DFT results

[DFT (r2SCAN)] Ag8Cr3I2O12 (#176): number of electrons in occupied 2p states per O atom = 4.8, DOS-weighted average of E − E_VBM over occupied O 2p states = -3.67 eV
[DFT (r2SCAN)] La12Ru6In intermetallic (#204): number of electrons in occupied 5s states per In atom = 1.4, occupied In 5s band centre relative to EF = -5.23 eV, number of electrons in occupied 5p states per In atom = 2.1, occupied In 5p band centre relative to EF = -1.29 eV
[r2SCAN+rVV10] Fr2GeSe4 (C2/m): number of electrons in occupied 4s states per Ge atom = 1.3, DOS-weighted average of E − E_VBM over occupied Ge 4s states = -9.35 eV, number of electrons in occupied 4p states per Ge atom = 2.3, number of electrons in occupied 4p states per Se atom = 4.6, DOS-weighted average of E − E_VBM over occupied Se 4p states = -1.89 eV
[DFT (r2SCAN)] Na2PuSnS4 (P2/m): number of electrons in occupied 3p states per S atom = 4.7, occupied S 3p band centre relative to EF = -2.98 eV